Relaxed structures from a DFT study of the aqueous oxidation of the Ge-Si bond of GeH2(OH)-SiH3 (a cluster model of SiGe) by H2O2 with F⁻; 3 further explicit waters, its parts already together, multistep oxidation

They can include metastable forms and fragments. Learned potentials proposed many of the starting structures.

The reactants' complex (1 F, 1 Ge, 14 H, 6 O and 1 Si atoms, charge -1, singlet), relaxed in B3LYP-D4 in a continuum of water:
23
pbc="F F F"
O 0.53 0.559 1.52
Ge -1.179 1.172 1.763
Si -2.639 0.051 0.23
O 1.33 -2.309 -1.067
O 0.365 -1.403 -1.646
F 1.276 0.93 -0.953
O -0.31 2.851 -1.784
O 3.551 -0.464 -1.015
O 0.638 -2.138 1.509
H 0.84 0.738 0.589
H -1.463 0.823 3.236
H -1.15 2.704 1.574
H -2.499 -1.419 0.386
H -2.314 0.431 -1.168
H -4.046 0.435 0.518
H 1.062 -2.326 -0.102
H 0.72 -0.497 -1.403
H 0.283 2.116 -1.477
H -1.174 2.431 -1.905
H 2.827 0.204 -0.986
H 3.036 -1.294 -1.046
H 0.582 -1.145 1.574
H -0.268 -2.449 1.654

The products' complex (1 F, 1 Ge, 14 H, 6 O and 1 Si atoms, charge -1, singlet), relaxed in B3LYP-D4 in a continuum of water:
23
pbc="F F F"
O 1.227 1.343 -0.821
Ge 0.453 0.811 -2.345
Si -0.215 -2.293 -1.976
O -0.515 -0.672 -1.923
O -0.35 -0.98 2.318
F -0.478 2.336 0.807
O 1.974 -0.902 0.708
O 0.29 1.605 3.163
O -1.978 0.214 0.37
H 0.568 1.772 -0.188
H 1.575 0.385 -3.292
H -0.579 1.832 -2.825
H 1.208 -2.552 -2.311
H -1.076 -2.922 -3.009
H -0.537 -2.889 -0.657
H -1.59 -0.141 -0.455
H -0.997 -0.692 1.632
H 1.177 -1.008 1.274
H 1.763 -0.118 0.155
H -0.014 1.948 2.273
H -0.314 2.001 3.809
H -1.47 1.055 0.525
H -0.122 -0.133 2.767

An intermediate (1 F, 1 Ge, 14 H, 6 O and 1 Si atoms, charge -1, singlet), relaxed in B3LYP-D4 in a continuum of water:
23
pbc="F F F"
O 0.925 0.427 2.049
Ge 2.182 1.129 0.774
Si 1.01 1.096 -1.545
O 0.491 -2.471 0.594
O 0.403 -2.177 2.005
F 0.156 1.058 -3.102
O -1.64 0.798 1.308
O -2.047 -0.649 -2.951
O -1.868 -1.41 -0.23
H 1.146 0.682 2.958
H 2.551 2.475 1.515
H 3.442 0.251 1.149
H -0.036 1.96 -0.939
H 0.94 -0.38 -1.418
H 2.218 1.723 -2.139
H -0.386 -2.148 0.251
H -1.288 -0.044 -3.064
H -0.696 0.722 1.614
H 0.644 -1.202 2.042
H -2.001 -0.924 -2.009
H -1.652 1.581 0.737
H -2.642 -1.911 0.071
H -1.851 -0.585 0.33

An intermediate (1 F, 1 Ge, 14 H, 6 O and 1 Si atoms, charge -1, singlet), relaxed in B3LYP-D4 in a continuum of water:
23
pbc="F F F"
O 2.455 0.346 -0.546
Ge 2.084 1.671 0.857
Si -2.81 -0.011 0.919
O -0.203 -2.092 0.449
O -0.626 -1.093 1.389
F -4.256 0.736 0.601
O 0.289 -0.681 -1.703
O -1.114 1.764 -1.694
O 2.684 -2.138 0.586
H 1.135 -0.28 -1.352
H 1.28 0.568 1.74
H 0.689 2.194 0.197
H -2.497 -0.656 -0.366
H -1.949 1.114 1.322
H -3.161 -0.942 2.008
H 3.201 0.651 -1.084
H -0.841 2.32 -2.44
H -0.312 0.09 -1.796
H 0.144 -0.465 1.458
H -0.511 2.025 -0.964
H -0.11 -1.572 -0.418
H 1.725 -2.308 0.666
H 2.705 -1.24 0.171

An intermediate (1 F, 1 Ge, 14 H, 6 O and 1 Si atoms, charge -1, singlet), relaxed in B3LYP-D4 in a continuum of water:
23
pbc="F F F"
O -1.829 1.343 0.017
Ge -0.623 1.902 1.376
Si 1.301 0.589 2.02
O 0.662 -0.716 0.877
O 1.573 -1.853 0.749
F -1.139 1.701 -2.217
O 1.919 -1.612 -1.94
O -0.679 -1.004 -2.571
O -1.721 -1.385 0.01
H -1.979 0.367 0.066
H -0.214 3.273 0.781
H -1.587 2.209 2.554
H 2.597 0.691 1.281
H 1.569 1.867 2.9
H 1.3 -0.336 3.196
H 1 -1.353 -2.212
H 1.788 -1.801 -0.221
H -1.13 -1.288 -1.746
H 2.469 -0.844 -2.155
H -0.799 -0.031 -2.569
H -1.45 1.561 -1.188
H -2.199 -2.034 0.547
H -0.829 -1.246 0.444

An intermediate (1 F, 1 Ge, 14 H, 6 O and 1 Si atoms, charge -1, singlet), relaxed in B3LYP-D4 in a continuum of water:
23
pbc="F F F"
O -0.893 0.401 -1.298
Ge 0.371 0.787 -2.922
Si 0.497 2.214 1.833
O 0.38 0.539 0.982
O 1.696 -0.068 0.866
F 0.434 3.778 2.607
O -1.233 -1.453 1.83
O -1.284 -2.23 -0.762
O 1.46 -1.937 -1.123
H -0.734 -2.025 2.432
H -0.891 1.218 -3.812
H 0.593 2.271 -2.359
H 1.111 1.573 3.027
H -0.98 2.199 1.629
H 1.417 2.701 0.77
H -1.155 -0.555 -1.274
H -1.367 -2.091 0.218
H -0.619 -0.701 1.614
H 1.569 -0.74 0.143
H -1.973 -2.861 -1.019
H -0.379 0.516 -0.434
H 0.515 -2.202 -1.051
H 1.466 -1.336 -1.896

An intermediate (1 F, 1 Ge, 14 H, 6 O and 1 Si atoms, charge -1, singlet), relaxed in B3LYP-D4 in a continuum of water:
23
pbc="F F F"
O 1.701 0.937 -0.899
Ge 2.319 -0.2 -2.515
Si -1.123 -2.289 -0.818
O -1.8 -0.79 -0.423
O -2.337 -0.898 0.927
F -0.673 0.339 2.316
O 1.655 -0.324 1.413
O -0.831 2.8 1.5
O -0.807 1.766 -1.041
H 1.716 0.446 -0.019
H 3.853 0.066 -2.106
H 2.261 -1.548 -1.637
H -2.166 -3.337 -0.741
H -0.009 -2.601 0.104
H -0.658 -2.079 -2.205
H 1.622 -1.277 1.236
H -1.647 -0.381 1.484
H -1.672 3.173 1.804
H 0.756 -0.097 1.79
H -0.796 1.88 1.887
H 0.758 1.27 -1.006
H -1.246 0.905 -0.876
H -0.876 2.239 -0.175
